Calculated properties

PBE gives K3Cu3As2 (R-3m) ((0001) in-plane biaxial strain of +1.5%) a directionally averaged hole effective mass (harmonic mean) of 0.851 mₑ, an E_strained − E_unstrained of 1.151 meV/atom and a mean in-plane stress σ∥ (positive = tensile) of 0.534 GPa.